Simulation summary

crystal, space group, method, result
Ni7SiAs2P2, I4/mmm, DFT-r2SCAN, ωp 4.25 eV; Fermi velocity vF (rms) 5.08 ×10⁵ m/s; bulk resistivity × electron mean free path 15.2 ×10⁻¹⁶ Ω m²; smallest principal plasma frequency 1.12 eV; maximum plasma frequency 5.15 eV; resistivity–mean free path product along the best axis 10.5 ×10⁻¹⁶ Ω m²
Ca6Ga2Al, Immm, DFT-r2SCAN, ωp 2.09 eV; Fermi velocity vF (rms) 2.63 ×10⁵ m/s; bulk resistivity × electron mean free path 34.9 ×10⁻¹⁶ Ω m²; smallest principal plasma frequency 1.73 eV; maximum plasma frequency 2.66 eV; resistivity–mean free path product along the best axis 28.6 ×10⁻¹⁶ Ω m²
CaMg13, Fm-3c, DFT-r2SCAN, ωp 2.94 eV; Fermi velocity vF (rms) 4.99 ×10⁵ m/s; bulk resistivity × electron mean free path 31.6 ×10⁻¹⁶ Ω m²
orthorhombic Al2Au8Zn3, "Cmmm, no. 65", DFT-r2SCAN, ωp 6.63 eV; Fermi velocity vF (rms) 10.1 ×10⁵ m/s; bulk resistivity × electron mean free path 11.9 ×10⁻¹⁶ Ω m²; smallest principal plasma frequency 6.08 eV; maximum plasma frequency 7.40 eV; resistivity–mean free path product along the best axis 10.3 ×10⁻¹⁶ Ω m²
monoclinic NbPt4Rh, "C2/m, no. 12", DFT-r2SCAN, ωp 4.42 eV; Fermi velocity vF (rms) 3.66 ×10⁵ m/s; bulk resistivity × electron mean free path 10.1 ×10⁻¹⁶ Ω m²; smallest principal plasma frequency 4.29 eV; maximum plasma frequency 4.56 eV; resistivity–mean free path product along the best axis 9.31 ×10⁻¹⁶ Ω m²
orthorhombic Ca2CuGaIr, "Imm2, no. 44", DFT-r2SCAN, ωp 4.27 eV; Fermi velocity vF (rms) 5.72 ×10⁵ m/s; bulk resistivity × electron mean free path 16.7 ×10⁻¹⁶ Ω m²; smallest principal plasma frequency 2.76 eV; maximum plasma frequency 6.01 eV; resistivity–mean free path product along the best axis 9.55 ×10⁻¹⁶ Ω m²
tetragonal Ag2GaMg3, "P4/mmm, no. 123", DFT-r2SCAN, ωp 7.59 eV; Fermi velocity vF (rms) 12.2 ×10⁵ m/s; bulk resistivity × electron mean free path 11.0 ×10⁻¹⁶ Ω m²; smallest principal plasma frequency 7.29 eV; maximum plasma frequency 7.73 eV; resistivity–mean free path product along the best axis 10.6 ×10⁻¹⁶ Ω m²
hexagonal MgNi6Si6, "P6/mmm, no. 191", DFT-r2SCAN, ωp 4.02 eV; Fermi velocity vF (rms) 4.63 ×10⁵ m/s; bulk resistivity × electron mean free path 15.0 ×10⁻¹⁶ Ω m²; smallest principal plasma frequency 3.01 eV; maximum plasma frequency 5.53 eV; resistivity–mean free path product along the best axis 8.37 ×10⁻¹⁶ Ω m²
Ca2RuPt3Ge4, P-4m2, DFT-r2SCAN, ωp 4.08 eV; Fermi velocity vF (rms) 5.46 ×10⁵ m/s; bulk resistivity × electron mean free path 17.4 ×10⁻¹⁶ Ω m²; smallest principal plasma frequency 2.85 eV; maximum plasma frequency 4.57 eV; resistivity–mean free path product along the best axis 13.8 ×10⁻¹⁶ Ω m²
tetragonal GaMg3Sr4, "P4/mmm, no. 123", DFT-r2SCAN, ωp 3.79 eV; Fermi velocity vF (rms) 5.14 ×10⁵ m/s; bulk resistivity × electron mean free path 19.5 ×10⁻¹⁶ Ω m²; smallest principal plasma frequency 3.53 eV; maximum plasma frequency 3.91 eV; resistivity–mean free path product along the best axis 18.1 ×10⁻¹⁶ Ω m²
hexagonal Al3CuNb3Si2, "P-62m, no. 189", DFT-r2SCAN, ωp 3.14 eV; Fermi velocity vF (rms) 3.31 ×10⁵ m/s; bulk resistivity × electron mean free path 17.2 ×10⁻¹⁶ Ω m²; smallest principal plasma frequency 2.80 eV; maximum plasma frequency 3.73 eV; resistivity–mean free path product along the best axis 13.2 ×10⁻¹⁶ Ω m²
Ca12Ni6In, Im-3, DFT-r2SCAN, ωp 2.34 eV; Fermi velocity vF (rms) 3.52 ×10⁵ m/s; bulk resistivity × electron mean free path 32.4 ×10⁻¹⁶ Ω m²; spin polarization of the current -44 %